First-principles data

triclinic BrClPdTe (P-1)
functional: r2SCAN+rVV10
lattice thermal conductivity along the a axis at 300 K from the Boltzmann transport equation with r2SCAN: 2.38 W/(m·K)
component of the lattice thermal conductivity tensor along b at 300 K (DFT-r2SCAN, BTE): 2.82 W/(m·K)
lattice thermal conductivity along the c axis at 300 K (BTE, r2SCAN): 1.09 W/(m·K)
thermal-conductivity-weighted median phonon mean free path at 300 K from r2SCAN BTE calculations: 15.5 nm
isotropic average of the lattice thermal conductivity tensor at 300 K without isotopic disorder (phonon Boltzmann equation, r2SCAN meta-GGA): 2.09 W/(m·K)
4-phonon to total scattering rate ratio for heat-carrying modes (phonon BTE, r2SCAN, 300 K): 10.0 %